Computed values

Within DFT (r2SCAN), Hf2CuSi4 (Cmcm) is found to have a shear modulus of 100 GPa and a modulus of elasticity in tension of 242 GPa.

monoclinic Ba6Sc2Al4O15 (P2/c) was studied in DFT (r2SCAN), where its shear modulus equals 63 GPa and its modulus of elasticity in tension equals 159 GPa.

Within DFT (PBEsol), orthorhombic Y2CuGe3 (Fmmm) is found to have a shear modulus of 63 GPa and a modulus of elasticity in tension of 154 GPa.

Within DFT (r2SCAN), monoclinic Rb3OF (C2/c) is found to have a shear modulus of 6 GPa and a modulus of elasticity in tension of 15 GPa.